Simulation summary

Crystal  Space group  Theory  Formation energy [eV per atom]
Li1 Mo1 O4 Rb1  P31c, #159  GGA-PBEsol  -2.21